With GW (G0W0 from PBE), we obtain for TiCl4 in P2/c a computed band gap of 4.74 eV. With HSE06@PBE, we obtain for cubic Cl6Cs3Ga in Fm-3m, No. 225 a computed band gap of 5.20 eV. With HSEsol, we obtain for tetragonal AlLa2O6Sc in P4/mmm, No. 123 a computed band gap of 4.28 eV. Calculations on monoclinic Ba2LaNbO6 in C2/m, No. 12 with AM05 yield a computed band gap of 3.05 eV. Calculations on a nanosheet of gallium(II) sulfide (GaS) (in-plane uniaxial ε = +6%, ⊥ shortest lattice translation, other dimensions kept constant) with PBE0@PBE yield a computed band gap of 3.14 eV. Calculations on monoclinic Ag5CuSn2 in Pm, No. 6 (ε = +1% along [100], all other strain components zero) with GGA-PBEsol yield a computed band gap of 0.00 eV. With r²SCAN, we obtain for cubic CoLa2O6Ti in Fm-3m, No. 225 (at a pressure of 4 GPa) a computed band gap of 0.00 eV. With r²SCAN, we obtain for coesite (silica) in C2/c, No. 15 a computed band gap of 6.29 eV. When SiO2 (amorphous, fused silica) is measured, the band gap is 9.0 eV (298 K).